DFT results

We ran HSE06 ΔSCF on r²SCAN+rVV10 geometries on a surface Si atom (bonded to 4 Si, and to Hf of the adsorbate; 1.6 Å below the adsorbate-free surface's top heavy atom) beside reacted HfCl4 (split into Cl2Hf (on Si) and 2 × Cl (on Si)) on bare Si(100), with buckled dimers (p(2×2)) (coverage 0.85 per nm²) (remark: its lab check passed, but had no case like this; other products may be lower) and found that its Si 2p3/2 core-level binding energy (CLBE, from the surface's pre-adsorption vacuum level, aligned to one measured peak) is 104.30 eV and its Si 2p3/2 core-level shift with respect to the substrate line is 0.00 eV.